Simulation summary

According to binary-encounter-Bethe (BEB) theory on G0W0 levels//ωB97X-D3(BJ), gaseous ZnCl(O2CH) (name: chloro(formato)zinc) (remark: this method missed its lab check) has a σ_max (total electron-impact ionization) of 10.6 Å².